Computed values

Compound	Case	Method	Remark	Result
hydroxylated α-cristobalite SiO2(101) with 4.9 single silanols per nm²	reaction Mg-O-H* + Hf(NMe2)4 → Mg-O-Hf(NMe2)3* + HNMe2 (next cycle's ligand exchange; following O-H* + MgCp2 → O-Mg(C5H5)* + CpH and then O-Mg(C5H5)* + H2O → O-Mg(OH)* + CpH; the grafted Mg is bonded to two O and one OH of the surface), 1.63 nm² cell	transition-state theory on ωB97M-V//r2SCAN+rVV10	r2SCAN+rVV10 missed its lab check on barriers; a barrierless path may exist; a lower path may exist; other bonds change too; the products lie above the transition state; the reference surface relaxed to a lower form	log10(k/s⁻¹) from the adsorbed state at 100 °C 2.9; log10(k/s⁻¹) from the adsorbed state at 200 °C 4.9; log10(k/s⁻¹) from the adsorbed state at 300 °C 6.2; log10(k/s⁻¹) from the adsorbed state at 400 °C 7.2
Si0.5Ge0.5(001)-(2×1) at the Si in-plane lattice parameter (ε = −2.0%), otherwise clean	reaction PH2* → PH* + H* (decomposition of an adsorbed fragment; the group's H moves to a surface Si atom that is two bonds from its site, and its P atom bonds to a surface Ge atom that is two bonds from its site) at the two atoms of one dimer (Si-PH2 and Si-H), 2.36 nm² cell	transition-state theory on RPBE//r2SCAN+rVV10	r2SCAN+rVV10 missed its lab check on barriers; a state with two lone dangling bonds may have a lower, spin-polarized form; one random arrangement of the alloy; the reference surface relaxed to a lower form	log10 of k in 1/s for the activated step at a temperature of 400 °C 5.5; log10 of k in 1/s for the activated step at a temperature of 600 °C 7.1; log10 of k in 1/s for the activated step at a temperature of 800 °C 8.1; log10 of k in 1/s for the activated step at a temperature of 1000 °C 8.8
β-Si3N4(0001) surface with 6.0 NH2/nm² and 6.0 NH/nm²	reaction N-Hf(NH2)(NEtMe)2* + NH3 → N-Hf(NH2)2(NEtMe)* + HNEtMe (co-reactant's ligand exchange; following N-H* + Hf(NEtMe)4 → N-Hf(NEtMe)3* + HNEtMe and then N-Hf(NEtMe)3* + NH3 → N-Hf(NH2)(NEtMe)2* + HNEtMe; the grafted Hf is bonded to one NH and one NH2 of the surface), 1.50 nm² cell	transition-state theory on HSE06-D3(BJ)//r2SCAN+rVV10	r2SCAN+rVV10 missed its lab check on barriers; the products lie above the transition state	log10(k/s⁻¹) from the adsorbed state at 300 °C 5.9; log10(k/s⁻¹) from the adsorbed state at 400 °C 6.9
hydrogen-terminated Si(001)-2×1 surface, in-plane strain +1.5% (positive = tensile)	reaction H* + H* → H2(g) (recombinative desorption) at neighbouring atoms of two dimers in one row (Si-H and Si-H), 2.44 nm² cell	transition-state theory on ωB97M-V//r2SCAN+rVV10	r2SCAN+rVV10 missed its lab check on barriers	log10 of k in 1/s for the activated step at a temperature of 400 °C -7.1; log10 of k in 1/s for the activated step at a temperature of 600 °C -2.3; log10 of k in 1/s for the activated step at a temperature of 800 °C 0.8; log10 of k in 1/s for the activated step at a temperature of 1000 °C 2.9
AlN(0001) with 75% of the surface Al atoms terminated by OH and 25% by H2O	etch step *Al + *OH + HF(g) → *Al-F + H2O(g) (HF turning OH into H2O), 1.00 nm² cell	transition-state theory on r2SCAN+rVV10	not checked against measurements; other bonds change too; the polar slab has an unscreened field; the surface is metastable, as it has a lower form	log10(k/s⁻¹) from the adsorbed state at 25 °C 2.3; log10(k/s⁻¹) from the adsorbed state at 250 °C 6.5; log10(k/s⁻¹) from the adsorbed state at 600 °C 8.8
otherwise H-covered Ge(001)-2×1, strained by +1.5% in its plane	reaction Cl* + H* → HCl(g) (recombinative desorption; both atoms leave one Ge atom) with both atoms from the first of two neighbouring top atoms that aren't dimerised (GeH-Cl and GeH-H), 2.64 nm² cell	transition-state theory on r2SCAN+rVV10	this method missed its lab check on barriers	log10 of k in 1/s for the activated step at a temperature of 300 °C -2.7; log10 of k in 1/s for the activated step at a temperature of 400 °C -0.2; log10 of k in 1/s for the activated step at a temperature of 500 °C 1.6
amorphous InGaZnO4 with a surface OH concentration of 6.9 per nm²	reaction O-H* + O-Sn(NMe2)3* → (O)2Sn(NMe2)2* + HNMe2 (later ligand exchange; following O-H* + Sn(NMe2)4 → O-Sn(NMe2)3* + HNMe2; the grafted Sn is bonded to two O of the surface), 1.16 nm² cell	transition-state theory on RPBE//r2SCAN+rVV10	r2SCAN+rVV10 missed its lab check on barriers; one patch of a glass that a learned potential made; the products lie above the transition state	log10 of k in 1/s for the activated step at a temperature of 100 °C 5.9; log10 of k in 1/s for the activated step at a temperature of 200 °C 7.2; log10 of k in 1/s for the activated step at a temperature of 300 °C 8.0; log10 of k in 1/s for the activated step at a temperature of 400 °C 8.6
otherwise clean InP(001)-2×4 with mixed dimers	reaction H* + H* → H2(g) (recombinative desorption) at the two atoms of one dimer (In-H and P-H), 2.77 nm² cell	transition-state theory on r2SCAN+rVV10	this method missed its lab check on barriers	log10 of k in 1/s for the activated step at a temperature of 400 °C 3.6; log10 of k in 1/s for the activated step at a temperature of 550 °C 5.4; log10 of k in 1/s for the activated step at a temperature of 700 °C 6.6
hydroxylated monoclinic ZrO2(-111), with 2.3 terminal OH, 2.3 bridging OH and 2.3 H2O per nm²	reaction O-H* + HfCl4 → O-HfCl3* + HCl (first ligand exchange), 1.33 nm² cell	transition-state theory on HSE06-D3(BJ)//r2SCAN+rVV10	r2SCAN+rVV10 missed its lab check on barriers; a higher saddle may lie on the way; a lower path may exist; other bonds change too	log10(k/s⁻¹) from the adsorbed state at 100 °C -7.0; log10(k/s⁻¹) from the adsorbed state at 200 °C -2.8; log10(k/s⁻¹) from the adsorbed state at 300 °C 0.0; log10(k/s⁻¹) from the adsorbed state at 400 °C 1.9
Nb(110) with a terrace Cl density of 3.3 per nm²	etch step *NbO + *Cl → NbOCl(g) (the Nb is an adatom, and takes Cl from the terrace), 1.23 nm² cell	transition-state theory on r2SCAN+rVV10	not checked against measurements; the products lie above the transition state	log10 of the rate constant of the barrier-crossing step at 25 °C, with k in s⁻¹ 3.3; log10 of the rate constant of the barrier-crossing step at 250 °C, with k in s⁻¹ 7.4; log10 of the rate constant of the barrier-crossing step at 600 °C, with k in s⁻¹ 9.6
Mo(110) with 0.9 Br per nm² on its terrace	etch step *Mo + *Br → MoBr(g) (the Mo is an adatom, and takes Br from the terrace), 1.12 nm² cell	transition-state theory on RPBE//r2SCAN+rVV10	not checked against measurements; a higher saddle may lie on the way; a lower path may exist; the products lie above the transition state	log10 of the rate constant of the barrier-crossing step at 25 °C, with k in s⁻¹ 4.4; log10 of the rate constant of the barrier-crossing step at 250 °C, with k in s⁻¹ 7.9; log10 of the rate constant of the barrier-crossing step at 600 °C, with k in s⁻¹ 9.8